First-principles data

Within r2SCAN+rVV10, MgSc6S8 (space group Fm-3m) is found to have a magnetic moment of 0.0 μB/atom.

rhombohedral Tl$_2$NiMnO$_6$ (space group R3, #146) was studied in r2SCAN+U, where its shear modulus equals 72 GPa and its Young's modulus equals 186 GPa.

Within r2SCAN+U, tetragonal NiPtO$_4$ (space group P4$_1$22, #91) is found to have a magnetic moment of 0.0 μB/atom.

orthorhombic ordered Sc$_{0.5}$Ga$_{0.5}$N (space group Pmc2$_1$, #26) was studied in r²SCAN, where its density equals 4.63 g/cm³, its energy above competing phases equals 200 meV/atom and its cohesive energy equals 5.33 eV/atom.

Within r²SCAN, tetragonal Ca$_4$MnGe (space group P4/nmm, #129) is found to have a magnetic moment of 0.0 μB/atom.

rhombohedral Ta$_{16}$CuGa$_7$C$_4$ (0001) (space group R3m, #160) was studied in r²SCAN, where its surface energy equals 2.3 J/m2.

Within HSE06+D3, rhombohedral PbBi$_2$Te$_2$Se$_2$ (space group R$\bar{3}$m, #166) is found to have a calculated least direct gap of 0.44 eV, a density of 8.27 g/cm³ and an energy above competing phases of 0 meV/atom.

FeBe4Si (space group F-43m) was studied in r²SCAN, where its volume equals 8 Å³/atom.

Within r²SCAN, Cs3YBiSb (space group Pccm) is found to have a volume of 52 Å³/atom.

Tl2CdO2 (space group P-3m1) was studied in r2SCAN+rVV10, where its magnetic moment equals 0.0 μB/atom.

orthorhombic Zn$_5$Ga$_{12}$O$_2$N$_{14}$ (space group Imm2, #44) was studied in HSEsol, where its magnetic moment equals 0.0 μB/atom.

Within r²SCAN, LiLaYAuO6 (space group P21) is found to have a shear modulus of 56 GPa and a Young's modulus of 145 GPa.

Within r²SCAN, LaNbO4 (space group I41/a) is found to have an electronic permittivity of 4.33, a lowest optical vibration at Γ of 88 cm⁻¹, a highest vibration at Γ, with the longitudinal shift of 822 cm⁻¹ and a mean frequency of the polar vibrations of 176 cm⁻¹.

The (20-21) surface of BaAs2O6 (space group P-31m) was studied in r²SCAN, where its surface energy equals 0.7 J/m2.

monoclinic ZnN$_4$H$_8$Cl$_2$ (space group C2/m, #12) was studied in r2SCAN+rVV10, where its calculated band gap equals 5.2 eV.

tetragonal LiMnAg (space group P4/nmm, #129) was studied in r²SCAN, where its bulk modulus equals 46 GPa.